tetragonal RbFeSe2 (I-4m2) / r²SCAN+rVV10 / mass per unit volume 4.65 g/cm³ / E_coh per atom 3.64 eV per atom
monoclinic (NO)(ClF2) (Cm) / r²SCAN+rVV10 / mass per unit volume 2.53 g/cm³ / E_hull (compound itself excluded from the hull) 16 meV per atom / E_coh per atom 2.68 eV per atom
orthorhombic RhSbTe (Pmn21) / DFT-r2SCAN / mass per unit volume 8.42 g/cm³ / E_hull (compound itself excluded from the hull) -60 meV per atom / E_coh per atom 3.97 eV per atom / density of states at the Fermi energy 0.12 per eV per atom; vs experiment: RhSbTe (pyrite type): density = 8.96 g/cm³ (298 K, X-ray density)
TiNb3CuGe (C2) / DFT-r2SCAN / mass per unit volume 7.86 g/cm³ / E_hull (compound itself excluded from the hull) 36 meV per atom / E_coh per atom 5.57 eV per atom / density of states at the Fermi energy 0.64 per eV per atom
cubic Rb2NiCl6 (Fm-3m) / r²SCAN+rVV10 / mass per unit volume 3.26 g/cm³ / E_hull (compound itself excluded from the hull) -10 meV per atom / E_coh per atom 3.11 eV per atom
Lu2IrHg (P4/mmm) / DFT-r2SCAN / mass per unit volume 14.58 g/cm³ / E_hull (compound itself excluded from the hull) -9 meV per atom / E_coh per atom 4.85 eV per atom / density of states at the Fermi energy 0.58 per eV per atom
tetragonal BaRh2Ge2 (I4/mmm) / DFT-r2SCAN / mass per unit volume 7.58 g/cm³ / E_coh per atom 4.96 eV per atom / density of states at the Fermi energy 0.224 per eV per atom
monoclinic CaZn4O5 (Cm) / DFT-r2SCAN / mass per unit volume 4.98 g/cm³ / E_hull (compound itself excluded from the hull) 71 meV per atom / E_coh per atom 4.10 eV per atom